First-principles data

an α-In2Se3-type monolayer of Ga2S3 at the transition state of uniform polarization reversal (the polar form is taken with its fourfold metal below and sixfold above, doped by two symmetric gates, carriers at 300 K, atoms held fixed) was studied in r2SCAN+rVV10 (remark: not checked against measurements), where its electronic free energy relative to its polar form with 10×10¹³ holes per cm² equals 23.28 meV per 5-atom cell, its electronic free energy relative to its polar form with 3×10¹³ holes per cm² equals 68.51 meV per 5-atom cell, its electronic free energy relative to its polar form with 1×10¹³ holes per cm² equals 84.20 meV per 5-atom cell, its electronic free energy relative to its polar form with no carriers equals 92.48 meV per 5-atom cell, its electronic free energy relative to its polar form with 1×10¹³ electrons per cm² equals 95.51 meV per 5-atom cell and its electronic free energy relative to its polar form with 3×10¹³ electrons per cm² equals 101.71 meV per 5-atom cell.